At the PBEsol level, LaCoAl4 [Pmma, orthorhombic] shows a longest center-to-vertex distance in the Co coordination polyhedron of 2.559 Å.